Calculations on InAl2B2N5 [Imm2] (+3% axial strain along [001] at fixed cross-section) with r2SCAN yield a wavenumber of the lowest-lying optical phonon at the Brillouin zone centre (negative if imaginary) of 127.8 cm⁻¹.
With PBEsol, we obtain for YbWO4 [Cmmm] a lattice constant a of 6.919 Å, a unit-cell parameter b of 7.088 Å and an average nearest-neighbor distance at the 6-coordinate Yb site of 2.234 Å.
Calculations on Ga3AlP2N2 [Pm] with r2SCAN yield a m_h* (harmonic average over directions) of 0.443 m_0 and a Ga3AlP4–Ga3AlN4 mixing energy (Pm endmembers as reference) of 184.0 meV/atom.
With LDA, we obtain for GaAl4N2P3 [I-4m2] an E_form of -0.78 eV/atom.
With HSE06, we obtain for β-molybdenum monoboride (biaxial ε_∥ = +1.2%, (100) plane) a density of states within about 0.2 eV of the Fermi energy of 0.346 states/eV per atom, a mean magnitude of the group velocity on the Fermi surface of 7.405 10⁵ m/s, an E_strained − E_unstrained of 6.088 meV/atom and an avg. in-plane stress (+ = tension) of 7.865 GPa.
With WC, we obtain for Al2PSb [R3m] a calculated E_g of 0.38 eV.
With PBEsol, we obtain for AgVGe [P4/nmm] an average volume per atom of 15.7 Å³/atom.
With PET-MAD-S 1.6 (machine-learned potential), we obtain for LaScRh [P4/nmm] (remark: doubtful: it relaxed to a cell whose proportions differ from the given one's by over 8%) a bulk modulus K of 71 GPa.
With rVV10, we obtain for LiRhF4 [Cmmm] (remark: doubtful) an effective mass of electrons of 5.14 m_0.
Calculations on Rb5AuI4 [I4/mmm] (at the lattice parameters of Cs5AuI4) with HSE06 yield a calculated E_g^dir of 3.495 eV.
Calculations on Cd3SnTe4 [R-3m] with HSEsol yield a calculated E_g of 0.00 eV.
With LDA, we obtain for Hg2Ge2P3As [C2] an E_form of 0.00 eV/atom.